First-principles data

Task: estimate the MACE-MPA-0 (machine-learned potential) result for a neutral lithium antisite on the lanthanum site in C2LaLiO6 [C2/c] (40-atom supercell, elemental reference states).
Answer: defect formation enthalpy ΔHf 7.18 eV

Task: estimate the rev-vdW-DF2 result for the (110) surface of MgHf2Zr [P4mm] (8.8 Å film).
Answer: theoretical band gap 0.00 eV